First-principles data

## SrPbSn2Se6 (space group P4/mmm)
DFT-PBEsol results
ρ_calc: 5.845 g/cm^3
mean nearest-neighbour (NN) spacing: 2.820 Å
lattice constant a: 5.187 Å
c: 10.62 Å
⟨dNN⟩ (Sr site, 20-fold coordination): 4.179 Å